Simulation summary

According to rev-vdW-DF2, an ordered monolayer of the phosphonic acid C10H6F17O3P (R-PO(OH)2 → RPO3H* + H*, R = 1H,1H,2H,2H-perfluorodecyl, H* on a surface anion) on bare m-HfO2(001) surface (remark: not checked against measurements; a small difference, which magnifies errors; at one density or more, includes a rearrangement of the surface; at one density or more, protons moved, so the layer isn't quite the equation's product) has a ΔE per added molecule (2.53 → 3.79 molecules/nm², ΔE < 0 favorable) of -3.4 eV.

At the BEEF-vdW on rev-vdW-DF2 geometries level, an ordered monolayer of the carboxylic acid C3H6O2 (R-COOH → RCOO* + ½ H2, R = ethyl) on unmodified copper (100) (remark: not checked against measurements; a small difference, which magnifies errors) shows a ΔE per added molecule (3.94 → 4.51 molecules/nm², ΔE < 0 favorable) of -1.1 eV and a ΔE per added molecule (4.51 → 5.26 molecules/nm², ΔE < 0 favorable) of -0.6 eV.

According to r2SCAN+rVV10 on rev-vdW-DF2 geometries, an ordered monolayer of the phosphonic acid C11H25O3P (R-PO(OH)2 → RPO3H* + H*, R = undecyl, H* on a surface anion) on clean (0001) facet of α-phase Al2O3 (remark: not checked against measurements; a small difference, which magnifies errors; at one density or more, protons moved, so the layer isn't quite the equation's product; at one density or more, includes a rearrangement of the surface) has a ΔE per added molecule (2.56 → 3.41 molecules/nm², ΔE < 0 favorable) of -2.3 eV and a ΔE per added molecule (3.41 → 5.11 molecules/nm², ΔE < 0 favorable) of -4.5 eV.

According to HSE06-D3(BJ)//r2SCAN+rVV10, an inhibitor layer of CF3C2H4SH (bound by CF3C2H4SH + OH* → C3H4SF3* + H2O) on amorphous SiO2 film surface with an areal OH density of 4.1/nm² (A = 1.45 nm² per cell) (remark: r2SCAN+rVV10 missed its lab check on layers' densities and losses; one patch of a glass that a learned potential made; the full layer is unfavourable at 200 °C and 100 Pa; the slab has a lower form; this layer may not form) has a coverage-dependent reaction energy per added molecule (2.8 to 3.4 molecules per nm²) of 0.52 eV and a coverage-dependent reaction energy per added molecule (3.4 to 4.1 molecules per nm²) of 0.95 eV.

According to RPBE//r2SCAN+rVV10, an inhibitor layer of (diethylamino)trimethylsilane (bound by SiMe3(NEt2) → SiC7H18N* + ½ H2) on bare W(110) slab (A = 1.48 nm² per cell) (remark: r2SCAN+rVV10 missed its lab check on layers' densities and losses) has a coverage-dependent reaction energy per added molecule (0 to 0.7 molecules per nm²) of 0.79 eV, a coverage-dependent reaction energy per added molecule (0.7 to 1.3 molecules per nm²) of 0.97 eV and a coverage-dependent reaction energy per added molecule (1.3 to 2 molecules per nm²) of 1.96 eV.

According to optB88-vdW on rev-vdW-DF2 geometries, an ordered monolayer of the alcohol C18H38O (R-OH → RO* + ½ H2, R = octadecyl) on unmodified ruthenium (0001) (remark: not checked against measurements; a small difference, which magnifies errors) has a ΔE per added molecule (3.97 → 4.54 molecules/nm², ΔE < 0 favorable) of -2.4 eV and a ΔE per added molecule (4.54 → 5.29 molecules/nm², ΔE < 0 favorable) of -2.2 eV.

According to r2SCAN+rVV10 on rev-vdW-DF2 geometries, an ordered monolayer of the carboxylic acid C13H10O2 (R-COOH → RCOO* + ½ H2, R = biphenyl-4-yl) on unmodified molybdenum (110) (remark: not checked against measurements; a small difference, which magnifies errors; at one density or more, a carboxylate has bent over, and binds through its carbon too) has a ΔE per added molecule (3.58 → 4.09 molecules/nm², ΔE < 0 favorable) of -2.9 eV and a ΔE per added molecule (4.09 → 4.77 molecules/nm², ΔE < 0 favorable) of -2.3 eV.